crystal & case & functional & remark & d_min(B–Mo), adsorbate B to surface Mo [Å] & d_min(H–Mo), adsorbate H to surface Mo [Å] & max. B-H bond length (adsorbate) [Å] \\
\hline
adsorbed BH₃ on Mo(110) with preadsorbed N(CH₃)₂ at 4.5 per nm² & 1.12 nm² cell & rev-vdW-DF2 & the layer rearranges into a higher form than its reference, and a lower one may exist & 2.22 & 1.93 & 1.30 \\